Simulation summary

PrOs4Sb12 [Im-3] / DFT-r2SCAN / number of electrons in occupied 5d states per Pr atom: 2.1 / Pr 5d-band center vs. EF (occupied states): -2.59 eV / number of electrons in occupied 5d states per Os atom: 7.3 / Os 5d-band center vs. EF (occupied states): -1.98 eV / number of electrons in occupied 5s states per Sb atom: 1.6 / Sb 5s-band center vs. EF (occupied states): -9.09 eV
K3AgZn2F9 [P-3m1] / DFT-r2SCAN / number of electrons in occupied 2p states per F atom: 5.8 / F 2p-band center vs. EF (occupied states): -3.70 eV
Cs3Re2SF10 [I4/mmm] / DFT-r2SCAN / number of electrons in occupied 2p states per F atom: 5.6 / F 2p-band center vs. EF (occupied states): -5.33 eV
La2Pd9Bi [P4/mmm] / DFT-r2SCAN / number of electrons in occupied 5d states per La atom: 2.2 / La 5d-band center vs. EF (occupied states): -3.09 eV / number of electrons in occupied 4f states per La atom: 0.3 / La 4f-band center vs. EF (occupied states): -2.56 eV / number of electrons in occupied 4d states per Pd atom: 9.3 / Pd 4d-band center vs. EF (occupied states): -2.81 eV
CuPd2Br6 [C2/c] / r2SCAN+U+rVV10 / number of electrons in occupied 3d states per Cu atom: 9.6 / DOS-weighted average of E − E_VBM over occupied Cu 3d states: -3.30 eV / number of electrons in occupied 4d states per Pd atom: 8.9 / DOS-weighted average of E − E_VBM over occupied Pd 4d states: -2.06 eV / number of electrons in occupied 4p states per Br atom: 5.3 / DOS-weighted average of E − E_VBM over occupied Br 4p states: -2.73 eV
CmFePO [P4/nmm] / DFT-r2SCAN / Cm 6d PDOS per atom integrated over occupied states: 1.5 / centre of gravity of the filled curium 6d states with respect to the Fermi energy: -4.65 eV / Cm 5f PDOS per atom integrated over occupied states: 7.1 / centre of gravity of the filled curium 5f states with respect to the Fermi energy: -2.91 eV / number of electrons in occupied 3d states per Fe atom: 6.8 / Fe 3d-band center vs. EF (occupied states): -2.96 eV
SrPd4P2 [Cmmm] / DFT-r2SCAN / number of electrons in occupied 4d states per Pd atom: 9.3 / Pd 4d-band center vs. EF (occupied states): -3.07 eV / number of electrons in occupied 3p states per P atom: 3.7 / P 3p-band center vs. EF (occupied states): -4.41 eV
Ba2ScGaSe5 [Cmc21] / r2SCAN+rVV10 / number of electrons in occupied 5p states per Ba atom: 6.0 / DOS-weighted average of E − E_VBM over occupied Ba 5p states: -12.17 eV / number of electrons in occupied 3d states per Sc atom: 1.6 / number of electrons in occupied 4s states per Ga atom: 1.0 / DOS-weighted average of E − E_VBM over occupied Ga 4s states: -6.94 eV / number of electrons in occupied 4p states per Ga atom: 1.8
CaNbRh [P4/nmm] / r2SCAN+rVV10 / number of electrons in occupied 4d states per Nb atom: 4.1 / Nb 4d-band center vs. EF (occupied states): -2.75 eV / number of electrons in occupied 4d states per Rh atom: 8.4 / Rh 4d-band center vs. EF (occupied states): -3.04 eV
Ba2CrTiO6 [I4/mmm] / r2SCAN+U / number of electrons in occupied 2p states per O atom: 5.1 / DOS-weighted average of E − E_VBM over occupied O 2p states: -2.35 eV
Mg4IrAg2 [R-3m] / DFT-r2SCAN / number of electrons in occupied 5d states per Ir atom: 8.8 / Ir 5d-band center vs. EF (occupied states): -2.00 eV / number of electrons in occupied 4d states per Ag atom: 9.9 / Ag 4d-band center vs. EF (occupied states): -5.38 eV
CoGaWO6 [P42nm] / r2SCAN+U / number of electrons in occupied 5d states per W atom: 2.9 / DOS-weighted average of E − E_VBM over occupied W 5d states: -4.76 eV / number of electrons in occupied 2p states per O atom: 4.9 / DOS-weighted average of E − E_VBM over occupied O 2p states: -3.16 eV
K3Ag2Br7 [I4/mmm] / r2SCAN+rVV10 / number of electrons in occupied 3p states per K atom: 6.0 / K 3p-band center vs. EF (occupied states): -12.91 eV / number of electrons in occupied 4d states per Ag atom: 9.6 / Ag 4d-band center vs. EF (occupied states): -3.86 eV / number of electrons in occupied 4p states per Br atom: 5.6 / Br 4p-band center vs. EF (occupied states): -2.02 eV
K2PuCl6 [C2/m] / r2SCAN+U / number of electrons in occupied 3p states per K atom: 6.0 / DOS-weighted average of E − E_VBM over occupied K 3p states: -11.77 eV / number of electrons in occupied 6d states per Pu atom: 2.3 / number of electrons in occupied 5f states per Pu atom: 4.8 / DOS-weighted average of E − E_VBM over occupied Pu 5f states: -1.46 eV / number of electrons in occupied 3p states per Cl atom: 5.4
Ba2GaUO6 [Fm-3m] / r2SCAN+U / number of electrons in occupied 6d states per U atom: 1.8 / DOS-weighted average of E − E_VBM over occupied U 6d states: -3.77 eV / number of electrons in occupied 5f states per U atom: 2.6 / DOS-weighted average of E − E_VBM over occupied U 5f states: -1.58 eV / number of electrons in occupied 2p states per O atom: 4.9 / DOS-weighted average of E − E_VBM over occupied O 2p states: -2.74 eV
Sc4RhTe [Pnma] / DFT-r2SCAN / number of electrons in occupied 3d states per Sc atom: 1.9 / Sc 3d-band center vs. EF (occupied states): -1.63 eV / number of electrons in occupied 4d states per Rh atom: 8.4 / Rh 4d-band center vs. EF (occupied states): -2.96 eV / number of electrons in occupied 5s states per Te atom: 1.7 / Te 5s-band center vs. EF (occupied states): -12.68 eV